First-principles data

DFT-r2SCAN predicts that Rb4CdSi2O7 in P-1, no. 2 has a ΔEf of -2.27 eV per atom. DFT-r2SCAN predicts that BaCu2Si2 in I4/mmm has a Ba 5d projected DOS at the Fermi level (states/eV per Ba atom) of 0.45, a Cu 3d projected DOS at the Fermi level (states/eV per Cu atom) of 0.14 and a Si 3p projected DOS at the Fermi level (states/eV per Si atom) of 0.50. DFT-r2SCAN predicts that FeCo2Ni9 in P4/mmm, no. 123 has an imaginary dielectric function ε2 (interband only) at 3 eV of 14 and an imaginary dielectric function ε2 (interband only) at 5 eV of 4.1. DFT-r2SCAN predicts that K2ReN3 in Cmcm, no. 63 has an effective mass of electrons of 0.48 m0. DFT-r2SCAN predicts that Ta6Mo5Sb in Immm, no. 71 has a Ta 5d projected DOS at the Fermi level (states/eV per Ta atom) of 0.32, a Mo 4d projected DOS at the Fermi level (states/eV per Mo atom) of 0.42, a Sb 5s projected DOS at the Fermi level (states/eV per Sb atom) of 0.022 and a Sb 5p projected DOS at the Fermi level (states/eV per Sb atom) of 0.24. DFT-r2SCAN gives Zn2InTeO6 in C2/c, no. 15 a mean atomic volume of 12.7 Å3/atom. DFT-r2SCAN predicts that PuIrIn5 in P4/mmm, no. 123 has a D(EF) of 0.52 per eV per atom. DFT-r2SCAN gives Y6Au2Zn in Immm, no. 71 a D(EF) of 0.86 per eV per atom. DFT-r2SCAN predicts that Tm2Pd2Pb in P4/mbm has an elastic stiffness constant C11 of 141 GPa, an elastic stiffness constant C12 of 73.4 GPa, an elastic stiffness constant C13 of 76.6 GPa, an elastic stiffness constant C33 of 124 GPa, an elastic stiffness constant C44 of 35.4 GPa and an elastic stiffness constant C66 of 32.3 GPa. r2SCAN+U predicts that Mg3MnO4 in Pmmm has an average net Bader charge per Mg atom of 1.75 e, an average net Bader charge per Mn atom of 1.47 e and an average net Bader charge per O atom of -1.68 e. r2SCAN+U predicts that BaTm2NiO5 in Pnma, no. 62 (remark: 4f levels left out) has an energy above the hull (EAH) of 0.0 meV/atom, a ρ of 8.63 g/cm3 and a total magnetization excluding 4f moments of 0.00 μB per formula unit. r2SCAN+rVV10 gives Cs2Rb2HgSb2 in R-3m, no. 166 a ΔEf of -0.57 eV per atom. r2SCAN+rVV10 predicts that Cs4BeH6 in Cm, no. 8 has a me* (10° from [10−1]) of 0.93 m0, a me* (6° from [101]) of 1.5 m0 and an electron effective mass along the b axis of 2.2 m0. r2SCAN+rVV10 gives Na2AsI5 in Cm, no. 8 a closest As–I contact distance of 2.66 Å and a closest Na–I contact distance of 3.08 Å. r2SCAN+U shifted to the HSE06 gap gives SrFeCr2O8 in C2/m, no. 12 a calculated absorption edge offset above Eg of 0.08 eV, a direct-transition absorption onset at α = 10 × 10⁴ cm⁻¹ of 1.71 eV and an ideal solar cell efficiency η (thickness L = 0.5 μm, direct absorption) of 22.1 %. DFT-r2SCAN gives BaRuIrO6 in P312 an abs(CQ) for Ru of 49.3 MHz, a highest-frequency Ru NQR line of 14.8 MHz, a zz component of the O electric-field-gradient tensor in its principal axis system of -5.34 ×10²¹ V/m², an asymmetry parameter of the electric field gradient at O of 0.98, an abs(CQ) for O of 3.30 MHz and a highest-frequency O NQR line of 0.877 MHz.